## Sr4(CN2)N2 (Pnma)
r²SCAN results
total magnetic moment per atom: 0.00 Bohr magnetons per atom

## SnTi3O8 (Immm)
r²SCAN results
total magnetic moment per atom: 0.00 Bohr magnetons per atom

## Cu2ZnSiTeSe3 (Cm)
r2SCAN+rVV10 results
total magnetic moment per atom: 0.00 Bohr magnetons per atom

## In3Zn2Nd2 (Cmcm)
r²SCAN results
remark: 4f moments left out
total magnetic moment per atom: 0.00 Bohr magnetons per atom

## YBiO4 (P2/c)
r2SCANh results
total magnetic moment per atom: 0.00 Bohr magnetons per atom

## SrRhSn3 (I4mm)
r²SCAN results
total magnetic moment per atom: 0.00 Bohr magnetons per atom

## Li2Rb2GeO4 (P-1)
r2SCAN+rVV10 results
total magnetic moment per atom: 0.00 Bohr magnetons per atom

## Mg2Ga2Te2S3 (P-3m1)
HSE06 results
total magnetic moment per atom: 0.00 Bohr magnetons per atom

## SnBeNa2S4 (I-4)
HSE06 results
total magnetic moment per atom: 0.00 Bohr magnetons per atom

## Al3PdTa2 (P6_3/mmc)
r²SCAN results
total magnetic moment per atom: 0.00 Bohr magnetons per atom

## SnZr2N (P6_3/mmc)
PBEsol results
total magnetic moment per atom: 0.00 Bohr magnetons per atom

## Pd3MgAs (C2/m)
r2SCAN+rVV10 results
total magnetic moment per atom: 0.00 Bohr magnetons per atom